First-principles data

C12H16CdN2O8 (C2/m), at 6 GPa
functional: HSE06+D3(BJ)
electron effective mass: 1.46 m_e

BaRhSO6 (P312), +1.5% [0001]/[11-20] shear strain
functional: r2SCAN
mean distance to the nearest neighbour: 1.813 Å
shortest distance from Ba to its first shell of neighbours: 2.629 Å
longest distance from Ba to its first shell of neighbours: 2.673 Å

TiPd2In (P4/mmm)
functional: PBEsol
formation energy: -0.58 eV/atom

ZnInSbSe (R3m)
functional: PBEsol
volume: 28.8 Å³/atom

Ag2MgSnS4 (Ama2)
functional: r2SCAN
theoretical band gap: 0.77 eV

CsSn4Bi3 (P4/mmm)
functional: HSE06
remark: doubtful
density of states within about 0.2 eV of the Fermi level: 0.314 states/eV per atom

Al2TaC2 (Immm), under 4.5 GPa
functional: WC
density of states within about 0.2 eV of the Fermi level: 0.408 states/eV per atom

Cu3Al3SiSe8 (P-4)
functional: r2SCAN
hole mass (harmonic mean over directions): 0.666 m_e

MoWCoNi2Si4 (C2), C2 ordering, 0% unlike pairs
functional: r2SCAN+rVV10
density of states within about 0.4 eV of the Fermi level: 0.461 states/eV per atom
energy relative to the Cm order: -0.717 meV/atom

K3RhO4 (I4/mmm)
functional: HSE06
remark: doubtful
theoretical band gap: 0.88 eV

CuPt-ordered Ga2PAs (R3m), under 2 GPa
functional: LDA
remark: without LO-TO splitting
highest zone-center phonon: 372 cm-1

U2Cu4As5 (I4/mmm)
functional: PBEsol
volume: 16.8 Å³/atom